First-principles data

Q: What does r2SCAN+SOC give for a neutral Ba monovacancy (9-fold site) in Pt5Ba8 (Amm2) (26-atom cell, Pt-rich) (remark: doubtful: it includes the strain energy of another functional's geometry)?
A: The defect formation energy is 0.46 eV.

Task: estimate the r2SCAN+D3(BJ) result for VNbS4 (C2/m).
Answer: volume 18.5 Å³ per atom

Task: estimate the HSE result for the (100) surface of Sc2Ti2Sn2O (I4/mmm) (8.2 Å film) (remark: doubtful: it includes the strain energy of another functional's geometry).
Answer: E_surf 1.41 J/m²

Q: What does r²SCAN give for a S dopant on a Se site in Cu8AgSe6 (R-3) (1 in 12) (remark: doubtful: the cells may differ in a second way, such as a distortion that only some of them made, so their differences needn't come from the stated change)?
A: The energy of substitution is -0.20 eV.

Q: What does BEEF-vdW give for the (001) surface of Na2Li2HfO4 (C2/m) (6.1 Å film)?
A: The electron affinity (EA) is 1.90 eV.

Task: estimate the r²SCAN result for the Ca2BaBr6(11-20) surface (P-31m) (3.7 Å film).
Answer: ionization potential 7.04 eV

Q: What does AM05 give for CuCaO2 (Cmmm)?
A: The computed Eg is 0.00 eV.
In experiments on CuCaO2 (P4/mmm), the band gap is 1.5 eV.

Q: What does MACE-MPA-0 (machine-learned potential) give for the AlNb4B(101) surface (P4/mcc) (5.8 Å film)?
A: The E_surf is 2.23 J/m².

Task: estimate the SevenNet-0 (machine-learned potential) result for PdSr3P4 (Immm).
Answer: ΔHf -0.97 eV atom⁻¹

Task: estimate the r²SCAN result for neutral interstitial S in ordered Hg0.25Zn0.75S (Pm) (32-atom cell, from the pure elements).
Answer: defect formation energy 1.89 eV

Q: What does DFT-LDA give for the double perovskite MoFeSr2O6(100) surface (I4/m) (5.5 Å film)?
A: The total magnetic moment per atom is 0.40 μB per atom.

Q: What does r2SCAN+SOC give for neutral interstitial Ca in Al2Pt3Ca (P6/mmm) (36-atom cell, from the pure elements) (remark: doubtful: it includes the strain energy of another functional's geometry)?
A: The defect formation energy is 0.08 eV.

Q: What does PET-MAD-S 1.6 (machine-learned potential) give for the Pt2RhRu3(11-20) surface (P3m1) (5.4 Å film)?
A: The E_surf is 2.85 J/m².

Q: What does GAM give for the (001) surface of HfZr2 (Cmcm) (10.1 Å film) (remark: doubtful: it includes the strain energy of another functional's geometry)?
A: The E_surf is 2.12 J/m².

Q: What does r2SCAN+D3(BJ) give for the (110) surface of Y3AgZn2 (P4/mmm) (5.0 Å film)?
A: The computed Eg is 0.00 eV.

Q: What does r2SCAN+rVV10 give for Co2Al5 (P63/mmc)?
A: The D(E) averaged from about 0.4 eV below to about 0.4 eV above EF is 0.255 states/eV per atom.